binary-encounter-Bethe (BEB) theory on Hartree-Fock orbitals with an ωB97M-V threshold run on gaseous GeCl2(NMe3), name: dichloro(trimethylamine)germanium (remark: not checked against measurements) finished: total ionisation cross section σ_ion for 70 eV electrons = 19.8 Å², total ionisation cross section σ_ion for 100 eV electrons = 19.0 Å², total ionisation cross section σ_ion for 200 eV electrons = 14.8 Å², total ionisation cross section σ_ion for 500 eV electrons = 8.54 Å², total ionisation cross section σ_ion for 1000 eV electrons = 5.14 Å²
binary-encounter-Bethe (BEB) theory on Hartree-Fock orbitals with an ωB97M-V threshold run on gaseous MoH2F3, name: trifluorodihydridomolybdenum (remark: not checked against measurements; Hartree-Fock's electronic state may differ from DFT's) finished: total ionisation cross section σ_ion for 70 eV electrons = 7.06 Å², total ionisation cross section σ_ion for 100 eV electrons = 7.49 Å², total ionisation cross section σ_ion for 200 eV electrons = 6.77 Å², total ionisation cross section σ_ion for 500 eV electrons = 4.42 Å², total ionisation cross section σ_ion for 1000 eV electrons = 2.80 Å²
binary-encounter-Bethe (BEB) theory on Hartree-Fock orbitals with an ωB97M-V threshold run on gaseous FeI2(CO)3, name: tricarbonyldiiodoiron (remark: not checked against measurements; Hartree-Fock's electronic state may differ from DFT's; a ground state's spin is unsure) finished: total ionisation cross section σ_ion for 70 eV electrons = 20.1 Å², total ionisation cross section σ_ion for 100 eV electrons = 19.5 Å², total ionisation cross section σ_ion for 200 eV electrons = 15.6 Å², total ionisation cross section σ_ion for 500 eV electrons = 9.39 Å², total ionisation cross section σ_ion for 1000 eV electrons = 5.78 Å²
binary-encounter-Bethe (BEB) theory on Hartree-Fock orbitals with an ωB97M-V threshold run on gaseous Zn(NHMe)2, name: bis(methylamido)zinc (remark: not checked against measurements) finished: total ionisation cross section σ_ion for 70 eV electrons = 13.7 Å², total ionisation cross section σ_ion for 100 eV electrons = 13.5 Å², total ionisation cross section σ_ion for 200 eV electrons = 11.1 Å², total ionisation cross section σ_ion for 500 eV electrons = 6.87 Å², total ionisation cross section σ_ion for 1000 eV electrons = 4.30 Å²
binary-encounter-Bethe (BEB) theory on Hartree-Fock orbitals with an ωB97M-V threshold run on gaseous SbH2(iPr), name: dihydrido(isopropyl)antimony (remark: not checked against measurements) finished: total ionisation cross section σ_ion for 70 eV electrons = 13.6 Å², total ionisation cross section σ_ion for 100 eV electrons = 12.8 Å², total ionisation cross section σ_ion for 200 eV electrons = 9.76 Å², total ionisation cross section σ_ion for 500 eV electrons = 5.54 Å², total ionisation cross section σ_ion for 1000 eV electrons = 3.31 Å²
binary-encounter-Bethe (BEB) theory on Hartree-Fock orbitals with an ωB97M-V threshold run on gaseous ZnEt(OiPr), name: ethyl(isopropoxo)zinc (remark: not checked against measurements) finished: total ionisation cross section σ_ion for 70 eV electrons = 17.4 Å², total ionisation cross section σ_ion for 100 eV electrons = 17.3 Å², total ionisation cross section σ_ion for 200 eV electrons = 14.3 Å², total ionisation cross section σ_ion for 500 eV electrons = 8.78 Å², total ionisation cross section σ_ion for 1000 eV electrons = 5.47 Å²
binary-encounter-Bethe (BEB) theory on Hartree-Fock orbitals with an ωB97M-V threshold run on gaseous ZrPhCl3, name: trichloro(phenyl)zirconium (remark: not checked against measurements; Hartree-Fock's electronic state may differ from DFT's) finished: total ionisation cross section σ_ion for 70 eV electrons = 24.5 Å², total ionisation cross section σ_ion for 100 eV electrons = 23.8 Å², total ionisation cross section σ_ion for 200 eV electrons = 18.8 Å², total ionisation cross section σ_ion for 500 eV electrons = 11.0 Å², total ionisation cross section σ_ion for 1000 eV electrons = 6.63 Å²
binary-encounter-Bethe (BEB) theory on Hartree-Fock orbitals with an ωB97M-V threshold run on gaseous SbH2(vinyl), name: dihydrido(vinyl)antimony (remark: not checked against measurements) finished: total ionisation cross section σ_ion for 70 eV electrons = 10.2 Å², total ionisation cross section σ_ion for 100 eV electrons = 9.58 Å², total ionisation cross section σ_ion for 200 eV electrons = 7.19 Å², total ionisation cross section σ_ion for 500 eV electrons = 4.04 Å², total ionisation cross section σ_ion for 1000 eV electrons = 2.41 Å²
binary-encounter-Bethe (BEB) theory on Hartree-Fock orbitals with an ωB97M-V threshold run on gaseous MgH(OiPr), name: hydrido(isopropoxo)magnesium (remark: not checked against measurements) finished: total ionisation cross section σ_ion for 70 eV electrons = 13.2 Å², total ionisation cross section σ_ion for 100 eV electrons = 12.8 Å², total ionisation cross section σ_ion for 200 eV electrons = 10.1 Å², total ionisation cross section σ_ion for 500 eV electrons = 5.86 Å², total ionisation cross section σ_ion for 1000 eV electrons = 3.54 Å²
binary-encounter-Bethe (BEB) theory on Hartree-Fock orbitals with an ωB97M-V threshold run on gaseous Al(CF3), name: (trifluoromethyl)aluminium (remark: not checked against measurements) finished: total ionisation cross section σ_ion for 70 eV electrons = 7.12 Å², total ionisation cross section σ_ion for 100 eV electrons = 7.26 Å², total ionisation cross section σ_ion for 200 eV electrons = 6.25 Å², total ionisation cross section σ_ion for 500 eV electrons = 3.97 Å², total ionisation cross section σ_ion for 1000 eV electrons = 2.49 Å²
binary-encounter-Bethe (BEB) theory on Hartree-Fock orbitals with an ωB97M-V threshold run on gaseous GeCl3(StBu), name: (tert-butanethiolato)trichlorogermane (remark: not checked against measurements) finished: total ionisation cross section σ_ion for 70 eV electrons = 25.0 Å², total ionisation cross section σ_ion for 100 eV electrons = 24.1 Å², total ionisation cross section σ_ion for 200 eV electrons = 18.8 Å², total ionisation cross section σ_ion for 500 eV electrons = 10.8 Å², total ionisation cross section σ_ion for 1000 eV electrons = 6.50 Å²
binary-encounter-Bethe (BEB) theory on Hartree-Fock orbitals with an ωB97M-V threshold run on gaseous AlBr3(py), name: tribromo(pyridine)aluminium (remark: not checked against measurements) finished: total ionisation cross section σ_ion for 70 eV electrons = 25.5 Å², total ionisation cross section σ_ion for 100 eV electrons = 24.3 Å², total ionisation cross section σ_ion for 200 eV electrons = 18.7 Å², total ionisation cross section σ_ion for 500 eV electrons = 10.7 Å², total ionisation cross section σ_ion for 1000 eV electrons = 6.42 Å²